Calculated properties

gas-phase DEA reaction SiHBrI2 + e⁻ → SiHI2 + Br⁻ by r2SCAN-D4//ωB97X-D3(BJ) (remark: not checked against measurements) → 0 K thermochemical limit for the reaction 0.32 eV
gas-phase DEA channel MoBr2(CO)2 + e⁻ → MoBr2(CO)⁻ + CO by PBE0-D3(BJ)//ωB97X-D3(BJ) (remark: not checked against measurements) → 0 K thermochemical limit for the reaction -0.60 eV
the gas-phase dissociative ionization e⁻ + TiClBr → TiBr⁺ + Cl + 2 e⁻ by B2GP-PLYP-D3(BJ)//ωB97X-D3(BJ) (remark: not checked against measurements) → 0 K thermochemical limit for the reaction 11.98 eV
gas-phase electron-impact dissociative ionization e + V(SH)2 → V(SH)⁺ + SH + 2e by CCSD(T)//ωB97X-D3(BJ) (remark: not checked against measurements) → 0 K thermochemical limit for the reaction 10.55 eV
gas-phase dissociative ionization e⁻ + WCl5(OiPr) → WCl4(OiPr) + Cl⁺ + 2 e⁻ by r2SCAN-D4//ωB97X-D3(BJ) (remark: not checked against measurements) → 0 K thermochemical limit for the reaction 15.67 eV
gas-phase dissociative ionization e⁻ + AlCl(OMe) → AlCl⁺ + OCH3 + 2 e⁻ by B2GP-PLYP-D3(BJ)//ωB97X-D3(BJ) (remark: not checked against measurements) → 0 K thermochemical limit for the reaction 12.01 eV
gas-phase dissociative ionization e⁻ + ScCl3(NCMe) → ScCl2(NCMe) + Cl⁺ + 2 e⁻, NCMe: acetonitrile by r2SCAN-D4//ωB97X-D3(BJ) (remark: not checked against measurements) → 0 K thermochemical limit for the reaction 17.86 eV
gas-phase dissociative electron attachment e⁻ + Rh(allyl)(CO)2 → Rh(CO)2 + allyl⁻ by ωB97M-V//ωB97X-D3(BJ) (remark: not checked against measurements) → 0 K thermochemical limit for the reaction 2.77 eV
gas-phase dissociative ionization e⁻ + MgCp2 → MgCp⁺ + Cp + 2 e⁻ by r2SCAN-D4//ωB97X-D3(BJ) (remark: not checked against measurements) → 0 K thermochemical limit for the reaction 9.93 eV
gas-phase electron-impact dissociative ionization e + PFCl → PCl⁺ + F + 2e by ωB97M-V//ωB97X-D3(BJ) (remark: not checked against measurements) → 0 K thermochemical limit for the reaction 13.96 eV
gas-phase DEA reaction MoHF3 + e⁻ → MoF3 + H⁻ by CCSD(T)//ωB97X-D3(BJ) (remark: not checked against measurements) → 0 K thermochemical limit for the reaction 1.71 eV
the gas-phase dissociative ionization e⁻ + Zn(OiPr) → Zn + OiPr⁺ (rearranged) + 2 e⁻ by B2GP-PLYP-D3(BJ)//ωB97X-D3(BJ) (remark: not checked against measurements) → 0 K thermochemical limit for the reaction 6.93 eV
appearance of H⁺ from gaseous InH3(C2H4) under electron impact (co-products: InH2(C2H4) + 2 e⁻) by r2SCAN-D4//ωB97X-D3(BJ) (remark: not checked against measurements) → 0 K thermochemical limit for the reaction 16.41 eV
gas-phase electron-impact dissociative ionization e + TaO2Br → TaOBr⁺ + O + 2e by B2GP-PLYP-D3(BJ)//ωB97X-D3(BJ) (remark: not checked against measurements) → 0 K thermochemical limit for the reaction 14.83 eV
gas-phase dissociative ionization e⁻ + Hf(NEt2)3 → Hf(NEt2)2 + NEt2⁺ (rearranged) + 2 e⁻ by r2SCAN-D4//ωB97X-D3(BJ) (remark: not checked against measurements) → 0 K thermochemical limit for the reaction 9.38 eV
gas-phase DEA channel Re(OH)4 + e⁻ → Re(OH)3⁻ + OH by PBE0-D3(BJ)//ωB97X-D3(BJ) (remark: not checked against measurements) → 0 K thermochemical limit for the reaction 2.78 eV
gas-phase dissociative ionization e⁻ + ZnEt2(OH2) → ZnEt2⁺ + H2O + 2 e⁻ by B2GP-PLYP-D3(BJ)//ωB97X-D3(BJ) (remark: not checked against measurements) → 0 K thermochemical limit for the reaction 8.28 eV
gas-phase ion-pair process e⁻ + TaCl4(OH) → TaCl4⁺ + OH⁻ + e⁻ by PBE0-D3(BJ)//ωB97X-D3(BJ) (remark: not checked against measurements) → 0 K thermochemical limit for the reaction 9.82 eV
gas-phase dissociative ionization e⁻ + ZnMe(OPh) → ZnMe⁺ + OPh + 2 e⁻ by PBE0-D3(BJ)//ωB97X-D3(BJ) (remark: not checked against measurements) → 0 K thermochemical limit for the reaction 10.34 eV
gas-phase dissociative ionization e⁻ + Mo(allyl)(CO)2 → Mo(allyl)(CO) + CO⁺ + 2 e⁻ by r2SCAN-D4//ωB97X-D3(BJ) (remark: not checked against measurements; a ground state's spin is unsure) → 0 K thermochemical limit for the reaction 15.87 eV
Cl⁻ + SF3⁺ ion-pair channel of gas-phase SF3Cl under electron impact by ωB97M-V//ωB97X-D3(BJ) (remark: not checked against measurements) → 0 K thermochemical limit for the reaction 7.08 eV
gas-phase dissociative electron attachment e⁻ + GeH2(NMe2)2 → GeH(NMe2)2 + H⁻ by ωB97M-V//ωB97X-D3(BJ) (remark: not checked against measurements) → 0 K thermochemical limit for the reaction 2.64 eV
gas-phase ion-pair formation e⁻ + GeMe3I → GeMe2I⁺ + CH3⁻ + e⁻ by CCSD(T)//ωB97X-D3(BJ) (remark: not checked against measurements) → 0 K thermochemical limit for the reaction 10.11 eV
gas-phase electron-impact dissociative ionization e + CHF2CF2CHF2 → CHF2CFCHF2⁺ + F + 2e, parent molecule: 1,1,2,2,3,3-hexafluoropropane by ωB97M-V//ωB97X-D3(BJ) → 0 K thermochemical limit for the reaction 14.33 eV
gas-phase electron-impact dissociative ionization e + AlH2(OSiH3) → AlH2⁺ + SiH3O + 2e by B2GP-PLYP-D3(BJ)//ωB97X-D3(BJ) (remark: not checked against measurements) → 0 K thermochemical limit for the reaction 12.94 eV
gas-phase dissociative ionization e⁻ + ZnCl(hfac) → Zn(hfac) + Cl⁺ + 2 e⁻, hfac: hexafluoroacetylacetonato by B2GP-PLYP-D3(BJ)//ωB97X-D3(BJ) (remark: not checked against measurements) → 0 K thermochemical limit for the reaction 17.26 eV
the gas-phase dissociative electron attachment e⁻ + AuMe(PH3) → Au(PH3)⁻ + CH3 by ωB97M-V//ωB97X-D3(BJ) (remark: not checked against measurements) → 0 K thermochemical limit for the reaction 1.89 eV
gas-phase dissociative ionization e⁻ + SiCl3(dmp) → SiCl3 + dmp⁺ (rearranged) + 2 e⁻, dmp: 3-dimethylaminopropyl by PBE0-D3(BJ)//ωB97X-D3(BJ) (remark: not checked against measurements) → 0 K thermochemical limit for the reaction 8.82 eV
the gas-phase dissociative ionization e⁻ + CuCl(OH) → CuCl + OH⁺ + 2 e⁻ by PBE0-D3(BJ)//ωB97X-D3(BJ) (remark: not checked against measurements; the double hybrid and the other functionals disagree) → 0 K thermochemical limit for the reaction 15.55 eV
gas-phase dissociative ionization e⁻ + SiH(vinyl) → SiH + C2H3⁺ + 2 e⁻ by r2SCAN-D4//ωB97X-D3(BJ) (remark: not checked against measurements) → 0 K thermochemical limit for the reaction 12.13 eV
gas-phase dissociative electron attachment e⁻ + ZrCl2(OEt) → ZrCl(OEt) + Cl⁻ by CCSD(T)//ωB97X-D3(BJ) (remark: not checked against measurements; a ground state's spin is unsure) → 0 K thermochemical limit for the reaction 1.90 eV
gas-phase dissociative electron attachment e⁻ + iPrNH2 → CH3CHNH2⁻ + CH3, parent molecule: isopropylamine by r2SCAN-D4//ωB97X-D3(BJ) (remark: not checked against measurements) → 0 K thermochemical limit for the reaction 3.71 eV